IrCuCdGa (I-4m2) / RPA@r²SCAN / heat of formation: -0.07 eV per atom